1. In2AlGaSe4 [#8]: DFT-LDA (remark: doubtful: it includes the strain energy of another functional's geometry) E_mix (ref. InAlSe2 and InGaSe2, both Cm) 0.705 meV per atom